Calculated properties

| Crystal | Symmetry | Case | Method | Remark | ΔEf [eV] |
|---|---|---|---|---|---|
| rhombohedral BaSr8As6 | R-3 | neutral Ba-on-Sr antisite defect (BaSr) (12-fold site), vs. pure elements, 30 atoms/cell | r2SCAN | doubtful: it includes the strain energy of another functional's geometry | 0.0 |